First-principles data

formula & symmetry & system & method & electron affinity (EA) [eV] \\
\hline
half-Heusler titanium nickel tin & F-43m & (111) facet, Sn termination above Ni, from the bulk band edges & hybrid DFT (HSE06) & 3.74 \\